Calculated properties

Crystal; Symmetry; Case; Method; Result
Ag1 Hf1; P2_1/m, #11; -; HSE12s; lowest Γ-point phonon frequency excluding acoustic modes (imaginary reported as negative) 65.54 cm⁻¹
As1 B1 Ga3 N3; P3m1, #156; -; HSE06; lowest Γ-point phonon frequency excluding acoustic modes (imaginary reported as negative) 92.12 cm⁻¹
ordered Sb2S1.5Se0.5Te; R3m, #160; +3.6% shear strain between [11-20] and [1-100]; rVV10; lowest Γ-point phonon frequency excluding acoustic modes (imaginary reported as negative) 14.39 cm⁻¹
As2 Mg1 Sn2; Cmc2_1, #36; -; MACE-MPA-0 (machine-learned potential); lowest Γ-point phonon frequency excluding acoustic modes (imaginary reported as negative) 32.95 cm⁻¹
P1 S2 Sc1; Cm, #8; -; PBEsol; lowest Γ-point phonon frequency excluding acoustic modes (imaginary reported as negative) 99.59 cm⁻¹
Cd1 In1 P1 S1; R3m, #160; -; PET-OMAD-S (machine-learned potential); lowest Γ-point phonon frequency excluding acoustic modes (imaginary reported as negative) 46.68 cm⁻¹
Bi1 Cs1 F6 K1; P3m1, #156; -; r²SCAN; lowest Γ-point phonon frequency excluding acoustic modes (imaginary reported as negative) 16.40 cm⁻¹
Zn3Cd2In2S8; F222; -; r²SCAN; lowest Γ-point phonon frequency excluding acoustic modes (imaginary reported as negative) 41.43 cm⁻¹
Mn4Fe2GeSi; P-4m2; at 8 GPa; PET-OMat-S (machine-learned potential); lowest Γ-point phonon frequency excluding acoustic modes (imaginary reported as negative) 158.2 cm⁻¹
B1 Ga1 P2; P3m1, #156; -3% biaxial strain in the (0001) plane; PET-OMAD-S+D3(BJ) (machine-learned potential); lowest Γ-point phonon frequency excluding acoustic modes (imaginary reported as negative) 51.17 cm⁻¹
AlIn3P4; P-43m; -3% uniaxial strain along [111], other dimensions held; PBEsol; lowest Γ-point phonon frequency excluding acoustic modes (imaginary reported as negative) 59.43 cm⁻¹
Pt5Cd; P4/mmm; -; HSE06; lowest Γ-point phonon frequency excluding acoustic modes (imaginary reported as negative) 36.83 cm⁻¹
ordered Fr3TeSe0.5S0.5; P3, #143; -; PBEsol; "lowest Γ-point phonon frequency excluding acoustic modes (imaginary reported as negative) 33.00 cm⁻¹; mean electronic dielectric constant ε∞ 4.579; polarization-averaged long-wavelength refractive index 2.140"
La1 Pt2 Sc1 Zn1; I-4m2, #119; +3% biaxial strain in the (001) plane; HSE06; lowest Γ-point phonon frequency excluding acoustic modes (imaginary reported as negative) 65.36 cm⁻¹
hcp Ag; -; +1% biaxial strain in the (11-20) plane; GFN1-xTB (tight binding); lowest Γ-point phonon frequency excluding acoustic modes (imaginary reported as negative) 58.22 cm⁻¹
Ca2 O5 Zn3; R-3m, #166; -; PET-MAD-S 1.6 (machine-learned potential); "lowest Γ-point phonon frequency excluding acoustic modes (imaginary reported as negative) 72.22 cm⁻¹; lattice thermal conductivity at 300 K, averaged over x, y and z 3.245 W/m-K; basal-plane (⊥ c) lattice thermal conductivity at T = 300 K 3.413 W/m-K; c-axis lattice thermal conductivity at 300 K 2.910 W/m-K; average κL at 300 K (isotopically pure) 3.262 W/m-K"
cubic TiS2; Fd-3m; +6.75% shear strain between [110] and [001]; LDA; lowest Γ-point phonon frequency excluding acoustic modes (imaginary reported as negative) 72.53 cm⁻¹
Pd7 V1; I4/mmm, #139; -; PBEsol; lowest Γ-point phonon frequency excluding acoustic modes (imaginary reported as negative) 110.2 cm⁻¹
ordered Ta0.5Nb0.5Ru2Ir; I4/mmm, #139; on the lattice of TaNbRu4Ni2; r²SCAN; lowest Γ-point phonon frequency excluding acoustic modes (imaginary reported as negative) 106.2 cm⁻¹
InSb-IV; Cmcm, #63; +1.2% uniaxial strain along [100]; r²SCAN; lowest Γ-point phonon frequency excluding acoustic modes (imaginary reported as negative) 16.85 cm⁻¹
C3 Ti2 V2; I4/mmm, #139; -; PBEsol; "lowest Γ-point phonon frequency excluding acoustic modes (imaginary reported as negative) 224.1 cm⁻¹; basal-plane resistivity due to electron-phonon scattering at 300 K 30.91 μΩ-cm; phonon resistivity ρph parallel to c at T = 300 K 46.07 μΩ-cm; e-ph coupling constant 0.635; average distance an electron travels between collisions at 300 K 2.869 nm"
Hg1 Sn1 Yb1; P6_3mc, #186; +1% biaxial strain in the (0001) plane; MACE-MPA-0 (machine-learned potential); lowest Γ-point phonon frequency excluding acoustic modes (imaginary reported as negative) 55.29 cm⁻¹
A15 Ti3Ir; Pm-3n, #223; +3.6% biaxial strain in the (001) plane, other dimensions held; r²SCAN; lowest Γ-point phonon frequency excluding acoustic modes (imaginary reported as negative) 57.14 cm⁻¹
Co1 Mn1 Sn1 Ti1; F-43m, #216; +1.5% biaxial strain in the (001) plane; HISS; lowest Γ-point phonon frequency excluding acoustic modes (imaginary reported as negative) 228.4 cm⁻¹